| compound | system | method | remark | result |
|---|---|---|---|---|
| TiN(001)–amorphous HfO2–TiN(001) junction with O added at an areal density of 5.2 nm⁻² | Ti atom (bonded to 5 O at 1.77 to 2.49 Å and 1 N at 2.23 Å; bonded to the added O; 2.0 Å into the amorphous HfO2 from the electrode's outer plane) at interstitial O (1.5 Å into the amorphous HfO2 from the electrode's outer plane) in a stack | r2SCAN ΔSCF | atoms' shifts narrowly missed their lab check; one small model of the interface; the stack has a lower, rebuilt form; includes a wider rearrangement of the stack; atoms move off their sites; a final state screened by an electron from the metal, up to 1 eV under the poorly screened one | Ti 2p core-level shift (CLS) referenced to the same atom in the defect-free cell 0.77 eV |
| InGaZnO4 (space group R3m) doped with 3.1×10²¹ cm⁻³ Ti on 25% of the In sites | crystal with Ga and Zn in separate layers, periodic array of neutral dopants, at the undoped r2SCAN lattice, no spin-orbit coupling | LAK on r2SCAN geometries | the same calculation in HSE06 missed its lab check; dopant states pin the Fermi level, so the carrier count is an estimate | Fermi level position above the VBM 2.800 eV; doping-induced increase in optical bandgap 0.822 eV |